Simulation summary

Crystal, Space group, System, measured, Method, Remark, Result
MnFeNi6, No. 123, (001) plane strained biaxially by -0.8%, -, WC, -, "near-Fermi-level density of states (DOS, window half-width ≈ 0.2 eV) 0.736 states/eV per atom; spin polarisation of the electronic states near the Fermi level -38.00 %; largest on-site spin moment 3.250 μB"
RuWO5, No. 107, [100]–[001] shear strain: +1.5%, -, PBEsol, -, total magnetic moment per atom 0.1 Bohr magnetons per atom
Mg2MnSe3, C2/m, +2% biaxial strain in the (100) plane, -, PBEsol, -, total magnetic moment per atom 0.0 Bohr magnetons per atom
defect chalcopyrite CdGa2S4, I-4, -, -, PBE, -, ΔE_f -0.7 eV per atom
GeSi3C3Sn, Pmm2, +3% uniaxial strain along [100], -, GFN1-xTB (tight binding), -, atomic volume 14 A^3/atom
InAuO, Cmme, -, -, r2SCAN, doubtful: it includes the strain energy of another functional's geometry, ΔE_f -0.3 eV per atom
thortveitite-type In2Ge2O7, C2/m, -0.5% uniaxial strain along [001], unstrained In2Ge2O7 (C2/m): band gap = 4.43 eV, HSE06@PBE, -, calculated band gap 3.8 eV
PbRe2O6, No. 166, -1.2% uniaxial strain parallel to [0001], -, r2SCAN, -, "near-Fermi-level density of states (DOS, window half-width ≈ 0.4 eV) 0.381 states/eV per atom"